DFT results

We ran ωB97M-V//ωB97X-D3(BJ) on gaseous GeCl2(OMe) (name: dichloro(methoxo)germanium) and found that its Cl(3p) character of the attached electron's orbital at the anion's equilibrium geometry is 36 %, its Ge(4s) character of the attached electron's orbital at the anion's equilibrium geometry is 28 %, its Ge(4p) character of the attached electron's orbital at the anion's equilibrium geometry is 26 %, its O(2p) character of the attached electron's orbital at the anion's equilibrium geometry is 4 % and its √⟨r²⟩ of the excess-electron orbital at the anion's equilibrium structure is 2.0 angstrom. We ran ωB97M-V//ωB97X-D3(BJ) on gaseous GeCl3(NEtMe) (name: trichloro(ethylmethylamino)germane) and found that its Cl(3p) character of the attached electron's orbital at the anion's equilibrium geometry is 44 %, its Ge(4s) character of the attached electron's orbital at the anion's equilibrium geometry is 28 %, its Ge(4p) character of the attached electron's orbital at the anion's equilibrium geometry is 17 % and its √⟨r²⟩ of the excess-electron orbital at the anion's equilibrium structure is 2.2 angstrom. We ran ωB97M-V//ωB97X-D3(BJ) on gaseous GeCl3(OSiH3) (name: trichloro(siloxy)germane) and found that its Cl(3p) character of the attached electron's orbital at the anion's equilibrium geometry is 48 %, its Ge(4s) character of the attached electron's orbital at the anion's equilibrium geometry is 30 %, its Ge(4p) character of the attached electron's orbital at the anion's equilibrium geometry is 14 % and its √⟨r²⟩ of the excess-electron orbital at the anion's equilibrium structure is 2.2 angstrom. We ran ωB97M-V//ωB97X-D3(BJ) on gaseous SiCl3(O2CH) (name: trichloro(formato)silane) and found that its Cl(3p) character of the attached electron's orbital at the anion's equilibrium geometry is 39 %, its Si(3s) character of the attached electron's orbital at the anion's equilibrium geometry is 29 %, its Si(3p) character of the attached electron's orbital at the anion's equilibrium geometry is 24 %, its added-electron orbital character not attributable to occupied free-atom shells (geometry-optimized anion) is 5 % and its √⟨r²⟩ of the excess-electron orbital at the anion's equilibrium structure is 2.1 angstrom. When gaseous Si(nBu)Cl3 (name: butyltrichlorosilane) is calculated with ωB97M-V//ωB97X-D3(BJ), the Cl(3p) character of the attached electron's orbital at the anion's equilibrium geometry is 35 %, the Si(3p) character of the attached electron's orbital at the anion's equilibrium geometry is 31 %, the Si(3s) character of the attached electron's orbital at the anion's equilibrium geometry is 25 %, the added-electron orbital character not attributable to occupied free-atom shells (geometry-optimized anion) is 5 % and the √⟨r²⟩ of the excess-electron orbital at the anion's equilibrium structure is 2.1 angstrom. We ran ωB97M-V//ωB97X-D3(BJ) on gaseous SiEtCl3 (name: trichloro(ethyl)silane) and found that its Cl(3p) character of the attached electron's orbital at the anion's equilibrium geometry is 35 %, its Si(3p) character of the attached electron's orbital at the anion's equilibrium geometry is 30 %, its Si(3s) character of the attached electron's orbital at the anion's equilibrium geometry is 25 %, its added-electron orbital character not attributable to occupied free-atom shells (geometry-optimized anion) is 5 % and its √⟨r²⟩ of the excess-electron orbital at the anion's equilibrium structure is 2.1 angstrom. When gaseous SiCl4(PMe3) (name: tetrachloro(trimethylphosphine)silicon) is calculated with ωB97M-V//ωB97X-D3(BJ), the Cl(3p) character of the attached electron's orbital at the anion's equilibrium geometry is 31 %, the Si(3s) character of the attached electron's orbital at the anion's equilibrium geometry is 31 %, the Si(3p) character of the attached electron's orbital at the anion's equilibrium geometry is 17 %, the P(3p) character of the attached electron's orbital at the anion's equilibrium geometry is 7 %, the P(3s) character of the attached electron's orbital at the anion's equilibrium geometry is 4 % and the added-electron orbital character not attributable to occupied free-atom shells (geometry-optimized anion) is 5 %. When gaseous GeCl4(NHMe2) (name: tetrachloro(dimethylamine)germanium) is calculated with ωB97M-V//ωB97X-D3(BJ), the Cl(3p) character of the attached electron's orbital at the anion's equilibrium geometry is 47 %, the Ge(4s) character of the attached electron's orbital at the anion's equilibrium geometry is 33 %, the Ge(4p) character of the attached electron's orbital at the anion's equilibrium geometry is 9 %, the N(2p) character of the attached electron's orbital at the anion's equilibrium geometry is 6 % and the √⟨r²⟩ of the excess-electron orbital at the anion's equilibrium structure is 2.3 angstrom. We ran ωB97M-V//ωB97X-D3(BJ) on gaseous GeCl4 (name: germanium tetrachloride) and found that its Cl(3p) character of the attached electron's orbital at the anion's equilibrium geometry is 54 %, its Ge(4s) character of the attached electron's orbital at the anion's equilibrium geometry is 32 %, its Ge(4p) character of the attached electron's orbital at the anion's equilibrium geometry is 11 % and its √⟨r²⟩ of the excess-electron orbital at the anion's equilibrium structure is 2.3 angstrom. We ran ωB97M-V//ωB97X-D3(BJ) on gaseous SF4Cl (name: chlorotetrafluorosulfur) and found that its Cl(3p) character of the attached electron's orbital at the anion's equilibrium geometry is 66 %, its F(2p) character of the attached electron's orbital at the anion's equilibrium geometry is 14 %, its S(3s) character of the attached electron's orbital at the anion's equilibrium geometry is 9 %, its S(3p) character of the attached electron's orbital at the anion's equilibrium geometry is 9 % and its √⟨r²⟩ of the excess-electron orbital at the anion's equilibrium structure is 1.8 angstrom. When gaseous SiCl4 (name: silicon tetrachloride) is calculated with ωB97M-V//ωB97X-D3(BJ), the Cl(3p) character of the attached electron's orbital at the anion's equilibrium geometry is 42 %, the Si(3s) character of the attached electron's orbital at the anion's equilibrium geometry is 31 %, the Si(3p) character of the attached electron's orbital at the anion's equilibrium geometry is 21 %, the added-electron orbital character not attributable to occupied free-atom shells (geometry-optimized anion) is 5 % and the √⟨r²⟩ of the excess-electron orbital at the anion's equilibrium structure is 2.1 angstrom. We ran ωB97M-V//ωB97X-D3(BJ) on gaseous Si(CH2tBu)Cl3 (name: trichloro(neopentyl)silane) and found that its Cl(3p) character of the attached electron's orbital at the anion's equilibrium geometry is 34 %, its Si(3p) character of the attached electron's orbital at the anion's equilibrium geometry is 31 %, its Si(3s) character of the attached electron's orbital at the anion's equilibrium geometry is 24 %, its added-electron orbital character not attributable to occupied free-atom shells (geometry-optimized anion) is 5 % and its √⟨r²⟩ of the excess-electron orbital at the anion's equilibrium structure is 2.1 angstrom. We ran ωB97M-V//ωB97X-D3(BJ) on gaseous SiCl3(NEt2) (name: trichloro(diethylamino)silane) and found that its Cl(3p) character of the attached electron's orbital at the anion's equilibrium geometry is 35 %, its Si(3s) character of the attached electron's orbital at the anion's equilibrium geometry is 27 %, its Si(3p) character of the attached electron's orbital at the anion's equilibrium geometry is 26 %, its added-electron orbital character not attributable to occupied free-atom shells (geometry-optimized anion) is 4 % and its √⟨r²⟩ of the excess-electron orbital at the anion's equilibrium structure is 2.1 angstrom. We ran ωB97M-V//ωB97X-D3(BJ) on gaseous GeCl3(NMe2) (name: trichloro(dimethylamino)germane) and found that its Cl(3p) character of the attached electron's orbital at the anion's equilibrium geometry is 42 %, its Ge(4s) character of the attached electron's orbital at the anion's equilibrium geometry is 27 %, its Ge(4p) character of the attached electron's orbital at the anion's equilibrium geometry is 17 %, its N(2p) character of the attached electron's orbital at the anion's equilibrium geometry is 7 % and its √⟨r²⟩ of the excess-electron orbital at the anion's equilibrium structure is 2.2 angstrom. We ran ωB97M-V//ωB97X-D3(BJ) on gaseous SiCl3(OCH2CF3) (name: trichloro(2,2,2-trifluoroethoxy)silane) and found that its Cl(3p) character of the attached electron's orbital at the anion's equilibrium geometry is 38 %, its Si(3s) character of the attached electron's orbital at the anion's equilibrium geometry is 29 %, its Si(3p) character of the attached electron's orbital at the anion's equilibrium geometry is 24 %, its added-electron orbital character not attributable to occupied free-atom shells (geometry-optimized anion) is 5 % and its √⟨r²⟩ of the excess-electron orbital at the anion's equilibrium structure is 2.1 angstrom. When gaseous SiCl3(OH) (name: trichloro(hydroxy)silane) is calculated with ωB97M-V//ωB97X-D3(BJ), the Cl(3p) character of the attached electron's orbital at the anion's equilibrium geometry is 37 %, the Si(3s) character of the attached electron's orbital at the anion's equilibrium geometry is 29 %, the Si(3p) character of the attached electron's orbital at the anion's equilibrium geometry is 23 %, the added-electron orbital character not attributable to occupied free-atom shells (geometry-optimized anion) is 6 % and the √⟨r²⟩ of the excess-electron orbital at the anion's equilibrium structure is 2.1 angstrom.